- gaseous Zr(NMe2)2⁺, doublet, cation of: bis(dimethylamido)zirconium: ωB97X-D3(BJ) Zr-N distance (center to ligand) 1.947 Å, N-Zr-N angle 110 degrees
- gaseous Zr(NMe2)3(OMe): PBE0-D3(BJ) Zr-N distance (centre to ligand) 2.045 Å, Zr-O distance (centre to ligand) 1.944 Å, intrinsic atomic orbital charge on the central Zr 1.44 e, Bader charge on the central Zr 2.45 e